I-AuBr, applied [001]–[100] shear of +3.6%; PBE+D3(BJ); mean distance to the nearest neighbour 2.438 Å; shortest distance from Br to its first shell of neighbours 2.434 Å; longest distance from Br to its first shell of neighbours 2.443 Å
LuGa₂AlO₆ (#8), under 3 GPa; HSE06@PBE; calculated band gap 4.92 eV
VAsCl (Amm2), -2.4% uniaxial strain along [001], other dimensions held; PBE+D3(BJ); net magnetic moment 0.00 μB/atom
Ru₂Ni₃Si₁₀ (#139); LDA; volume 13.5 Å³/atom
ZnPdO2 (Pmna); PBE; transverse speed of sound in a polycrystal 2.255 km/s; elastic Debye temperature 326.3 K
MgCdSn4O6 (P3m1), on the lattice of MgCdZn4O6; revPBE; density of states within about 0.4 eV of the Fermi level 0.158 states/eV per atom
Ca₂InSb (#38); PET-OMAD-S (machine-learned potential); lowest optical phonon at the zone centre (negative if imaginary) 57.64 cm⁻¹
AlB5N3P3 (Amm2); PET-OMat-S+D3(BJ) (machine-learned potential); volume 12.5 Å³/atom